Task: estimate the PBE result for a (010)-oriented orthorhombic NbTaSi2 surface [Amm2] (9.8 Å film).
Answer: density of states within about 0.2 eV of the Fermi level 0.510 states/eV per atom

Task: estimate the PBEsol result for the (100) surface of Ir3Rh [I4/mmm] (3.8 Å film).
Answer: density of states within about 0.2 eV of the Fermi level 2.030 states/eV per atom

Q: What does PBE give for antifluorite Be2B [Fm-3m]?
A: The density of states within about 0.2 eV of the Fermi level is 0.251 states/eV per atom and the mean Fermi velocity is 9.569 10⁵ m/s.

Q: What does PBE give for a (100)-oriented B31 NiSi surface (5.2 Å film)?
A: The density of states within about 0.2 eV of the Fermi level is 0.727 states/eV per atom.

Q: What does PBE give for a slab cut parallel to the (100) plane of VO2 (about 9 Å thick, with S for the outermost O)?
A: The density of states within about 0.2 eV of the Fermi level is 0.380 states/eV per atom, the spin polarisation near the Fermi level is 85.82 % and the largest spin moment on one atom is 1.386 μB.

Q: What does LDA give for a (10-10)-oriented hexagonal InTe surface [P6_3/mmc] (3.7 Å film) (remark: doubtful)?
A: The density of states within about 0.2 eV of the Fermi level is 0.390 states/eV per atom.

Task: estimate the optB88-vdW result for a (100)-oriented MnP-type ZrTe surface [Pnma] (7.4 Å film).
Answer: density of states within about 0.2 eV of the Fermi level 0.649 states/eV per atom

Task: estimate the RPBE result for a (010)-oriented orthorhombic ZrTiNiSi3 surface [Amm2] (5.6 Å film).
Answer: density of states within about 0.2 eV of the Fermi level 1.014 states/eV per atom

Q: What does PBE give for a (11-20)-oriented hexagonal HfZr surface [P-6m2] (9.7 Å film) (remark: doubtful)?
A: The density of states within about 0.2 eV of the Fermi level is 0.893 states/eV per atom.

Task: estimate the PBE result for a slab cut parallel to the (110) plane of Cs (about 8 Å thick).
Answer: density of states within about 0.2 eV of the Fermi level 1.195 states/eV per atom

Task: estimate the PBEsol result for a (11-20)-oriented hexagonal TiNb2MoN4 surface [P-6m2] (5.8 Å film).
Answer: density of states within about 0.2 eV of the Fermi level 0.678 states/eV per atom

Task: estimate the r2SCAN+SOC result for the (0001) surface of C40 TaSi2 [P6222] (6.6 Å film).
Answer: density of states within about 0.2 eV of the Fermi level 0.787 states/eV per atom

Task: estimate the PBEsol result for the (111) surface of Co3Pt [Pm-3m] (6.2 Å film).
Answer: density of states within about 0.2 eV of the Fermi level 1.293 states/eV per atom, spin polarisation near the Fermi level -66.09 % and largest spin moment on one atom 1.804 μB

Q: What does PBE give for the (110) surface of B2 LuAu [Pm-3m] (10.0 Å film)?
A: The density of states within about 0.2 eV of the Fermi level is 0.706 states/eV per atom.

Q: What does PBE+D3(BJ) give for a (100)-oriented tetragonal SrAg2AlSb surface [I4mm] (8.9 Å film) (remark: doubtful)?
A: The density of states within about 0.2 eV of the Fermi level is 0.408 states/eV per atom.

Q: What does rev-vdW-DF2 give for MnP-type PdSi?
A: The density of states within about 0.2 eV of the Fermi level is 0.286 states/eV per atom.